First-principles data

At the r2SCAN+rVV10//rev-vdW-DF2 level, the overall ALD reaction Mo(CH2CHCHCH2)3(g) + 12 H2O(g) → Mo(s) + 12 CO(g) + 21 H2(g) (remark: this method missed its lab check, putting depositions too far uphill) shows an electronic reaction energy of 21.37 eV, a reaction free energy with each gas at 1 bar (200 °C) of 4.31 eV, a reaction free energy with each gas at 1 bar (300 °C) of 1.67 eV and a reaction free energy with each gas at 1 bar (400 °C) of -1.00 eV. At the r2SCAN+rVV10//rev-vdW-DF2 level, the reaction Ru(CH2CHCHCH2)(PhEt)(g) + 11/2 O2(g) → Ru(s) + PhEt(g) + 4 CO2(g) + 3 H2O(g) (PhEt: ethylbenzene) (remark: this method missed its lab check, putting depositions too far uphill) shows an electronic reaction energy of -24.06 eV, a reaction free energy with each gas at 1 bar (200 °C) of -24.92 eV, a reaction free energy with each gas at 1 bar (300 °C) of -25.13 eV and a reaction free energy with each gas at 1 bar (400 °C) of -25.34 eV.